* willemite-II Si3N4 [I-43d]: HSE06@PBE calculated band-gap energy 5.55 eV [experiment: Si3N4 (amorphous): band gap = 5.0 eV (298 K)]